{"compound": "(101)-oriented α-cristobalite SiO₂ with a single-silanol surface concentration of 4.9 × 10¹⁴ cm⁻²", "system": "Sn atom (in a molecule with no bond to the surface; bonded to 4 N) of intact adsorbed Sn(NMe2)4, coverage 0.61 per nm²", "method": "PBEsol ΔSCF on r²SCAN+rVV10 geometries", "remark": "not checked against measurements", "core-level Sn 3d5/2 binding-energy shift (relative to Sn bonded to 4 N in gaseous Sn(NMe2)4) [eV]": 1.24}
{"compound": "Ru(0001)-(2×2) with 0.25 ML of O in hcp sites", "system": "Sn atom (bonded to 4 N, and to 2 Ru of the surface) of intact adsorbed Sn(NMe2)4, coverage 0.99 per nm²", "method": "r²SCAN ΔSCF on r²SCAN+rVV10 geometries", "remark": "not checked against measurements; at best metastable, as a reacted form is lower; a bond of the surface opens", "core-level Sn 3d5/2 binding-energy shift (relative to Sn bonded to 4 N in gaseous Sn(NMe2)4, after adding the adsorbate-free surface's work function) [eV]": -1.20, "initial-state part of the Sn 3d5/2 shift (relative to Sn bonded to 4 N in gaseous Sn(NMe2)4, after adding the adsorbate-free surface's work function) [eV]": 1.15, "final-state (screening) part of the Sn 3d5/2 shift (relative to Sn bonded to 4 N in gaseous Sn(NMe2)4, after adding the adsorbate-free surface's work function) [eV]": -2.35}